Computed values

* ZrV2Al2 [P4/mbm]: MACE-MPA-0 (machine-learned potential) lowest optical-branch frequency at the BZ center (negative for an imaginary mode) 52.39 cm⁻¹